First-principles data

At the r2SCAN level, NbTiSi2As2 (P4mm) shows a mean atoms-in-molecules (AIM) basin volume for Ti of 9.8 Å^3, a mean atoms-in-molecules (AIM) basin volume for Nb of 13.6 Å^3, a mean atoms-in-molecules (AIM) basin volume for Si of 15.9 Å^3 and a mean atoms-in-molecules (AIM) basin volume for As of 20.1 Å^3.
At the r²SCAN+rVV10 level, C12H14N2NiO4 (C2/c) shows a mean atoms-in-molecules (AIM) basin volume for N of 9.9 Å^3, a mean atoms-in-molecules (AIM) basin volume for H of 5.8 Å^3, a mean atoms-in-molecules (AIM) basin volume for Ni of 9.7 Å^3, a mean atoms-in-molecules (AIM) basin volume for C of 9.2 Å^3 and a mean atoms-in-molecules (AIM) basin volume for O of 16.0 Å^3.
According to r2SCAN, TiP4O12 (C2/c) has a mean atoms-in-molecules (AIM) basin volume for Ti of 6.8 Å^3, a mean atoms-in-molecules (AIM) basin volume for P of 2.9 Å^3 and a mean atoms-in-molecules (AIM) basin volume for O of 15.9 Å^3.
According to r2SCAN, Cd2Li2TeO6 (C2/m) has a mean atoms-in-molecules (AIM) basin volume for Li of 3.5 Å^3, a mean atoms-in-molecules (AIM) basin volume for Cd of 15.0 Å^3, a mean atoms-in-molecules (AIM) basin volume for Te of 8.5 Å^3 and a mean atoms-in-molecules (AIM) basin volume for O of 15.5 Å^3.
At the r²SCAN+U level, FeCa4O5 (C2/m) shows a mean atoms-in-molecules (AIM) basin volume for Ca of 11.3 Å^3, a mean atoms-in-molecules (AIM) basin volume for Fe of 11.0 Å^3 and a mean atoms-in-molecules (AIM) basin volume for O of 14.8 Å^3.
At the r2SCAN level, RbAgPdF5 (Imma) shows a mean atoms-in-molecules (AIM) basin volume for Rb of 26.1 Å^3, a mean atoms-in-molecules (AIM) basin volume for Ag of 15.8 Å^3, a mean atoms-in-molecules (AIM) basin volume for Pd of 16.6 Å^3 and a mean atoms-in-molecules (AIM) basin volume for F of 14.7 Å^3.
At the r2SCAN level, HfNi9Si2 (P4/mmm) shows a mean atoms-in-molecules (AIM) basin volume for Hf of 11.6 Å^3, a mean atoms-in-molecules (AIM) basin volume for Ni of 11.1 Å^3 and a mean atoms-in-molecules (AIM) basin volume for Si of 11.0 Å^3.
According to r2SCAN, ScCu4Zn (F-43m) has a mean atoms-in-molecules (AIM) basin volume for Sc of 10.8 Å^3, a mean atoms-in-molecules (AIM) basin volume for Cu of 13.7 Å^3 and a mean atoms-in-molecules (AIM) basin volume for Zn of 15.3 Å^3.